Calculations on the (110) surface of Y5Ru4Ga (P4/mmm) (9.6 Å film) with DFT (LDA) (remark: doubtful) yield a DOS near EF (about ±0.2 eV) of 0.895 states/eV per atom.